Calculated properties

PBE+D3(BJ) predicts that ordered AuBr0.5Cl0.5 (space group I-4m2) has a cell volume per atom of 26.3 Å^3/atom.

r2SCAN+SOC predicts that a neutral W vacancy in TaW2Si6 (space group C2/m) (27-atom cell, from the pure elements) (remark: doubtful: it includes the strain energy of another functional's geometry) has an E_f of 3.74 eV.